formula  symmetry  system  theory  remark  result
amorphous SiO2 with one added Ti atom  -  charge 0, mean over cells' lowest sites  PBEsol on r²SCAN geometries  not checked against measurements; a learned potential made the glass  solution energy relative to bulk Ti 1.96 eV; solution energy referenced to the isolated Ti atom -3.87 eV
ZrSi2  Cmcm, No. 63  Mo_{Zr}  optB86b-vdW on r²SCAN geometries  not checked against measurements  Mo impurity formation energy, referenced to bulk Mo and bulk Zr 2.24 eV
isolated Mg atom dissolved in a-SiOₓ of composition x = 1.75  -  charge +2, Fermi level at mid-gap, mean over cells' lowest sites  r²SCAN+rVV10 on r²SCAN geometries  not checked against measurements; the glass is a bond-switching model  solution energy relative to bulk Mg 1.16 eV; solution energy referenced to the isolated Mg atom -0.66 eV
RuAl  Pm-3m, No. 221  one I atom captured by the Ru monovacancy, I next to 7 Ru and 7 Al, one Al atom moved from its own site to a site of Ru, including the vacancy's formation, I taken from HI with release of H2, removed Ru referred to the pure element  r2SCAN  not checked against measurements  solution energy without ZPE correction 3.96 eV; ZPE-corrected solution energy 3.99 eV
Ni2Al3  P-3m1, No. 164  N_{i}, most stable site, N taken from N2 gas  PBEsol on rescaled r²SCAN geometries  not checked against measurements; the lowest interstitial has a host atom off its site, which may take a high barrier to reach; in the undisturbed crystal it would dissolve less, bind to vacancies more strongly and perhaps move faster  solution energy without ZPE correction 0.57 eV; E_sol incl. r2SCAN ZPE 0.58 eV
RhAl  Pm-3m  W on Al's site  r2SCAN  not checked against measurements  W impurity formation energy, referenced to bulk W and bulk Al 3.97 eV
V2AlC  P63/mmc, No. 194  one Cl atom captured by the C monovacancy, Cl next to 6 V, including the vacancy's formation, Cl taken from HCl with release of H2, removed C referred to the pure element  PBEsol on rescaled r²SCAN geometries  not checked against measurements  solution energy without ZPE correction 4.27 eV; E_sol incl. r2SCAN ZPE 4.30 eV
MoP  P-6m2, No. 187  Fe_{Mo}  RPBE on r²SCAN geometries  not checked against measurements  Fe impurity formation energy, referenced to bulk Fe and bulk Mo 1.13 eV
amorphous Si2N2O with one added Rh atom  -  charge -1, Fermi level at mid-gap, mean over cells' lowest sites  r²SCAN+rVV10 on r²SCAN geometries  not checked against measurements; a learned potential made the glass  solution energy relative to bulk Rh 1.67 eV; solution energy referenced to the isolated Rh atom -4.12 eV
MoSi2  I4/mmm, No. 139  one O atom captured by the Mo monovacancy, O next to 3 Si, including the vacancy's formation, O taken from H2O with release of H2, removed Mo referred to the pure element  r²SCAN+rVV10 on rescaled r²SCAN geometries  not checked against measurements; vacancy energies converge slowly with the cell's size in this crystal  solution energy without ZPE correction 4.21 eV; E_sol incl. r2SCAN ZPE 3.99 eV
non-crystalline Sc2O3  -  one triplet O2 molecule, at one cell's lowest site, centred 1.01 Å from the nearest atom of the undisturbed glass, closest contact O to Sc 2.21 Å  r²SCAN+rVV10  not checked against measurements; a learned potential made the glass; bonds of the glass change; the search can miss sites where the gas takes an electron or reacts; the gas is partly an ion, which semilocal DFT favours; some of the gas's spin passes to the glass  binding energy of the dissolved species in the host (free gas as zero, negative if bound) 1.32 eV; ZPE correction to the solution energy 0.06 eV
TaN  P-6m2  Be on N's site, rich limits set by the pure elements or spontaneous vacancies, ignoring other compounds  RPBE on r²SCAN geometries  not checked against measurements; may not be converged with the cell's size  Be impurity formation energy in the Ta-rich limit, referenced to bulk Be 3.56 eV; Be impurity formation energy in the N-rich limit, referenced to bulk Be 5.45 eV
amorphous Zr2Al2O7 with one added W atom  -  charge +4, Fermi level at mid-gap, mean over cells' lowest sites  r2SCAN  not checked against measurements; a learned potential made the glass  solution energy relative to bulk W 1.81 eV; solution energy referenced to the isolated W atom -6.12 eV
MoC  P-6m2  interstitial Zn  PBEsol on r²SCAN geometries  not checked against measurements  solution energy of Zn relative to bulk Zn 6.63 eV
Ti2AlN  P63/mmc, No. 194  K_{Al}  optB86b-vdW on r²SCAN geometries  not checked against measurements  K impurity formation energy, referenced to bulk K and bulk Al 5.14 eV
PtAl2  Fm-3m, No. 225  La_{Al}  PBEsol on r²SCAN geometries  not checked against measurements; may not be converged with the cell's size  La impurity formation energy, referenced to bulk La and bulk Al 1.44 eV